aluminate sodalite Al6Sr4O12Se / r2SCAN+U, at the ground state's structure / estimated energy of the trivalent cerium 5d state below the bottom of the conduction band 0.15 eV
orthorhombic Al2LiO2N (space group Cmc21) / G0W0@r2SCAN, before the exciton / calculated G0W0 band gap without excitonic effects 6.93 eV